Calculated properties

Crystal	Symmetry	System	Theory	Remark	Result
Cu3Al	Pmmn	free-standing [100] NW (diameter 0.47 nm), 6 atoms per axial period (Al2Cu4), b longer than a, at 300 K, conduction along the wire axis	DFT (r2SCAN)	not checked against measurements	G_ball 4.01 G₀; Sharvin conductance per unit cross section G_Sh/A 1.80 ×10¹⁵ S/m²; Sharvin conductance per unit area relative to the bulk value 1.71; ratio of electrical conductivity to that of the bulk for a common constant relaxation time 1.68
NbP	I41md	free-standing [110] NW (diameter 1.58 nm), 58-atom Nb29P29 repeat unit, axial transport at 300 K	DFT (r2SCAN)	not checked against measurements; partly reconstructed from the ideal cut; magnetic here, unlike the bulk, perhaps spuriously; functionals differ widely on its moments	ballistic conductance at -0.2 eV relative to the Fermi level 5.17 G₀; ballistic conductance at -0.1 eV relative to the Fermi level 5.24 G₀; ballistic conductance at +0.1 eV relative to the Fermi level 3.26 G₀; ballistic conductance at +0.2 eV relative to the Fermi level 4.09 G₀
PtAl2	Fm-3m	free-standing [110] NW (diameter 0.46 nm), 4-atom Al3Pt repeat unit, axial transport at 300 K	DFT (r2SCAN)	not checked against measurements; another spin state competes	G_ball 3.98 G₀; Sharvin conductance per unit cross section G_Sh/A 1.88 ×10¹⁵ S/m²; Sharvin conductance per unit area relative to the bulk value 2.11; ratio of electrical conductivity to that of the bulk for a common constant relaxation time 1.58
PdSi	Pnma	free-standing [001] NW (diameter 0.93 nm), 28-atom Pd14Si14 repeat unit, axial transport at 300 K	PBEsol on rescaled r2SCAN geometries	not checked against measurements; partly reconstructed from the ideal cut	ballistic conductance at -0.2 eV relative to the Fermi level 1.97 G₀; ballistic conductance at -0.1 eV relative to the Fermi level 1.97 G₀; ballistic conductance at +0.1 eV relative to the Fermi level 1.88 G₀; ballistic conductance at +0.2 eV relative to the Fermi level 2.60 G₀
NbSi2	P6222	free-standing [10-10] NW (diameter 0.82 nm), 30-atom Nb10Si20 repeat unit, axial transport at 300 K	DFT (r2SCAN)	not checked against measurements; magnetic here, unlike the bulk, perhaps spuriously; its moments gain little, and may vanish with more k-points	G_ball 3.29 G₀; Sharvin conductance per unit cross section G_Sh/A 0.482 ×10¹⁵ S/m²; Sharvin conductance per unit area relative to the bulk value 1.40; ratio of electrical conductivity to that of the bulk for a common constant relaxation time 1.74; majority-spin ballistic conductance fraction G_maj/(G_maj + G_min) 53 %
Al3Hf	I4/mmm	free-standing 0.47 nm diameter [100] nanowire, D022 structure, 4 atoms per repeat, as Al3Hf, 300 K, current along the wire	DFT (r2SCAN)	not checked against measurements; magnetic here, unlike the bulk, perhaps spuriously; functionals differ widely on its moments; another spin state competes	ballistic conductance at -0.2 eV relative to the Fermi level 2.52 G₀; ballistic conductance at -0.1 eV relative to the Fermi level 1.17 G₀; ballistic conductance at +0.1 eV relative to the Fermi level 1.22 G₀; ballistic conductance at +0.2 eV relative to the Fermi level 1.46 G₀
Ti	P63/mmc	free-standing [2-1-10] NW (diameter 1.03 nm), longitudinal transport at 300 K, 14 atoms per period	RPBE on rescaled r2SCAN geometries	not checked against measurements; a lower magnetic state may have been missed	ballistic conductance at -0.2 eV relative to the Fermi level 10.2 G₀; ballistic conductance at -0.1 eV relative to the Fermi level 9.37 G₀; ballistic conductance at +0.1 eV relative to the Fermi level 7.99 G₀; ballistic conductance at +0.2 eV relative to the Fermi level 8.69 G₀
Os2Al3	I4/mmm	free-standing [100] NW (diameter 0.75 nm), 10-atom Al6Os4 repeat unit, axial transport at 300 K	PBEsol on rescaled r2SCAN geometries	not checked against measurements; functionals differ widely on its moments	ballistic conductance at -0.2 eV relative to the Fermi level 5.76 G₀; ballistic conductance at -0.1 eV relative to the Fermi level 4.68 G₀; ballistic conductance at +0.1 eV relative to the Fermi level 5.24 G₀; ballistic conductance at +0.2 eV relative to the Fermi level 5.63 G₀
TaN	P-6m2	free-standing [0001] NW (diameter 1.34 nm), 38-atom Ta19N19 repeat unit, axial transport at 300 K	PBEsol on rescaled r2SCAN geometries	not checked against measurements; a lower magnetic state may have been missed	ballistic conductance at -0.2 eV relative to the Fermi level 9.40 G₀; ballistic conductance at -0.1 eV relative to the Fermi level 9.27 G₀; ballistic conductance at +0.1 eV relative to the Fermi level 10.8 G₀; ballistic conductance at +0.2 eV relative to the Fermi level 12.1 G₀
Ta2N	P-3m1	free-standing [10-10] NW (diameter 0.44 nm), 6-atom Ta4N2 repeat unit, axial transport at 300 K	PBEsol on rescaled r2SCAN geometries	not checked against measurements; functionals differ widely on its moments	ballistic conductance at -0.2 eV relative to the Fermi level 4.11 G₀; ballistic conductance at -0.1 eV relative to the Fermi level 4.04 G₀; ballistic conductance at +0.1 eV relative to the Fermi level 4.15 G₀; ballistic conductance at +0.2 eV relative to the Fermi level 2.16 G₀
Pd2Al3	P-3m1	free-standing [0001] NW (diameter 0.97 nm), 24-atom Al14Pd10 repeat unit, axial transport at 300 K	RPBE on rescaled r2SCAN geometries	not checked against measurements	G_ball 6.61 G₀; Sharvin conductance per unit cross section G_Sh/A 0.673 ×10¹⁵ S/m²; Sharvin conductance per unit area relative to the bulk value 1.48; ratio of electrical conductivity to that of the bulk for a common constant relaxation time 0.956
Al3Zr	I4/mmm	free-standing [100] NW (diameter 1.15 nm), Strukturbericht D0₂₃, 24 atoms per translational repeat, stoichiometry Al18Zr6, at 300 K, longitudinal current	PBEsol on rescaled r2SCAN geometries	not checked against measurements; functionals differ widely on its moments	G_ball 4.23 G₀; Sharvin conductance per unit cross section G_Sh/A 0.319 ×10¹⁵ S/m²; Sharvin conductance per unit area relative to the bulk value 0.723; ratio of electrical conductivity to that of the bulk for a common constant relaxation time 0.234
ZrSi2	Cmcm	free-standing 1.32 nm diameter [001] nanowire, 30 atoms per repeat, as Zr10Si20, 300 K, current along the wire	RPBE on rescaled r2SCAN geometries	not checked against measurements	G_ball 4.44 G₀; Sharvin conductance per unit cross section G_Sh/A 0.248 ×10¹⁵ S/m²; Sharvin conductance per unit area relative to the bulk value 0.651; ratio of electrical conductivity to that of the bulk for a common constant relaxation time 0.400
HfSi2	Cmcm	free-standing [100] NW (diameter 0.92 nm), 15-atom Hf5Si10 repeat unit, axial transport at 300 K	PBEsol on rescaled r2SCAN geometries	not checked against measurements; partly reconstructed from the ideal cut; its moments gain little, and may vanish with more k-points	G_ball 3.14 G₀; Sharvin conductance per unit cross section G_Sh/A 0.371 ×10¹⁵ S/m²; Sharvin conductance per unit area relative to the bulk value 0.989; ratio of electrical conductivity to that of the bulk for a common constant relaxation time 0.503; majority-spin ballistic conductance fraction G_maj/(G_maj + G_min) 53 %
Co	Fm-3m	free-standing 1 nm diameter [100] nanowire, 26 atoms per repeat, 300 K, current along the wire	RPBE on rescaled PBEsol geometries	not checked against measurements; a lower magnetic state may have been missed	ballistic conductance at -0.2 eV relative to the Fermi level 13.2 G₀; ballistic conductance at -0.1 eV relative to the Fermi level 13.1 G₀; ballistic conductance at +0.1 eV relative to the Fermi level 12.0 G₀; ballistic conductance at +0.2 eV relative to the Fermi level 11.2 G₀
TaC	Fm-3m	free-standing [111] NW (diameter 0.61 nm), 20-atom Ta10C10 repeat unit, axial transport at 300 K	DFT (r2SCAN)	not checked against measurements; magnetic here, unlike the bulk, perhaps spuriously	ballistic conductance at -0.2 eV relative to the Fermi level 1.35 G₀; ballistic conductance at -0.1 eV relative to the Fermi level 0.911 G₀; ballistic conductance at +0.1 eV relative to the Fermi level 0.948 G₀; ballistic conductance at +0.2 eV relative to the Fermi level 1.60 G₀
Re	P63/mmc	free-standing [10-10] NW (diameter 1.05 nm), longitudinal transport at 300 K, 28 atoms per period	DFT (r2SCAN)	not checked against measurements; magnetic here, unlike the bulk, perhaps spuriously; functionals differ widely on its moments	ballistic conductance at -0.2 eV relative to the Fermi level 6.31 G₀; ballistic conductance at -0.1 eV relative to the Fermi level 5.39 G₀; ballistic conductance at +0.1 eV relative to the Fermi level 5.82 G₀; ballistic conductance at +0.2 eV relative to the Fermi level 6.31 G₀
OsAl	Pm-3m	free-standing [111] NW (diameter 0.57 nm), 10-atom Al5Os5 repeat unit, axial transport at 300 K	RPBE on rescaled r2SCAN geometries	not checked against measurements; partly reconstructed from the ideal cut; functionals differ widely on its moments	ballistic conductance at -0.2 eV relative to the Fermi level 2.80 G₀; ballistic conductance at -0.1 eV relative to the Fermi level 2.49 G₀; ballistic conductance at +0.1 eV relative to the Fermi level 2.53 G₀; ballistic conductance at +0.2 eV relative to the Fermi level 1.89 G₀
Pt2Al3	P-3m1	free-standing 0.58 nm diameter [2-1-10] nanowire, 7 atoms per repeat, as Al4Pt3, 300 K, current along the wire	PBEsol + non-self-consistent spin-orbit coupling on rescaled r2SCAN geometries	not checked against measurements; functionals differ widely on its moments	G_ball 3.46 G₀; Sharvin conductance per unit cross section G_Sh/A 1.02 ×10¹⁵ S/m²; Sharvin conductance per unit area relative to the bulk value 2.12; ratio of electrical conductivity to that of the bulk for a common constant relaxation time 1.12
TaSi2	P6222	free-standing [0001] NW (diameter 0.87 nm), 27-atom Ta9Si18 repeat unit, axial transport at 300 K	PBEsol on rescaled r2SCAN geometries	not checked against measurements; partly reconstructed from the ideal cut	G_ball 1.84 G₀; Sharvin conductance per unit cross section G_Sh/A 0.241 ×10¹⁵ S/m²; Sharvin conductance per unit area relative to the bulk value 0.700; ratio of electrical conductivity to that of the bulk for a common constant relaxation time 0.181; majority-spin ballistic conductance fraction G_maj/(G_maj + G_min) 55 %
Ni2Al3	P-3m1	free-standing 1.19 nm diameter [0001] nanowire, 40 atoms per repeat, as Al24Ni16, 300 K, current along the wire	RPBE on rescaled r2SCAN geometries	not checked against measurements	ballistic conductance at -0.2 eV relative to the Fermi level 8.93 G₀; ballistic conductance at -0.1 eV relative to the Fermi level 9.24 G₀; ballistic conductance at +0.1 eV relative to the Fermi level 9.50 G₀; ballistic conductance at +0.2 eV relative to the Fermi level 8.79 G₀